Calculated properties

[r²SCAN+U] Ba1 O6 W2 in C2/m: crystallographic density Dx = 7.08 g cm⁻³
[r²SCAN+U] F9 O3 Ti4 in C2: crystallographic density Dx = 3.13 g cm⁻³
[r2SCAN meta-GGA] S1 Sb1 U1 in P4/nmm: crystallographic density Dx = 8.77 g cm⁻³
[r²SCAN+rVV10] titanium disulfide in R-3m (remark: elastically unstable): crystallographic density Dx = 2.93 g cm⁻³; vs experimental value: TiS2 (CdI2 type, P-3m1): density = 3.242 g/cm³ (single crystal, measured density)
[r2SCAN meta-GGA] SrCu2P2 in I4/mmm: crystallographic density Dx = 5.53 g cm⁻³
[r2SCAN meta-GGA] Al1 Au4 Y2 Zn3 in P-4m2 (remark: elastically unstable): crystallographic density Dx = 10.2 g cm⁻³
[r2SCAN meta-GGA] Au2 Ca1 Ga4 Pd1 in R-3m (remark: elastically unstable): crystallographic density Dx = 8.75 g cm⁻³
[r2SCAN meta-GGA] Ir1 La2 Pd3 Sn4 in P-4m2: crystallographic density Dx = 9.32 g cm⁻³
[r2SCAN meta-GGA] Ca1 Cu1 Ge3 in P2/m: crystallographic density Dx = 5.55 g cm⁻³
[r2SCAN meta-GGA] aluminum in I4/mmm (remark: elastically unstable): crystallographic density Dx = 2.74 g cm⁻³; vs experimental value: Al (cubic, Fm-3m): density = 2.7 g/cm³ (293 K)
[r2SCAN meta-GGA] Au1 Pt1 Sn2 Sr1 in P4/nmm: crystallographic density Dx = 9.92 g cm⁻³
[r2SCAN meta-GGA] zinc tetracyanoplatinate in P4₂/mcm: crystallographic density Dx = 3.14 g cm⁻³